Calculations on Sc2PbTiO6 [R3] (+3.6% biaxial strain in the (0001) plane) with r2SCAN meta-GGA yield a lowest optical phonon at the zone centre (negative if imaginary) of 69.11 cm⁻¹, a mean electronic relative permittivity of 5.623, a long-wavelength refractive index (mean over directions) of 2.371 and a birefringence (extraordinary less ordinary index) of -0.128.

With HSE06 hybrid DFT, we obtain for In3Ga3Sb2AsP3 [Cm] a calculated band gap of 0.65 eV.

With MACE-MPA-0 (machine-learned potential), we obtain for DyAu3Ga2 [P6/mmm] an elastic constant C44 of 25.99 GPa, a Poisson's ratio (Hill average) of 0.361, a longitudinal speed of sound in a polycrystal of 3.195 km/s, a transverse speed of sound in a polycrystal of 1.491 km/s and an elastic Debye temperature of 184.9 K.

Calculations on In1 Ti8 [I4/mmm, tetragonal] with PET-OMat-S (machine-learned potential) (remark: without LO-TO splitting) yield a top optical phonon of 256 cm⁻¹.

Calculations on La1 Pb2 Pd1 Zn1 [I-4m2, tetragonal] with r2SCAN meta-GGA yield a density of 9.709 g/cm³, a mean distance to the nearest neighbour of 2.892 Å, a lattice constant a of 4.580 Å, a lattice constant c of 11.82 Å and a mean distance from the Pb site to its 5 nearest neighbours of 2.772 Å.

With MS-PBEl, we obtain for Ca1 In1 La1 Zn1 [F-43m, cubic] a volume of 28.3 Å³ per atom.

Calculations on Cd3 O1 Se1 Te4 Zn3 [Cm, monoclinic] with MACE-MPA-0 (machine-learned potential) (remark: doubtful: the cell and its end members may not have kept one structure) yield an energy of mixing from Cd3Zn3Se2Te4 and Cd3Zn3O2Te4 in the Cm structure of 34.84 meV/atom.

With Hartree-Fock+SOC, we obtain for O3 Si1 Sr1 [P212121, orthorhombic] a calculated band gap of 14.89 eV.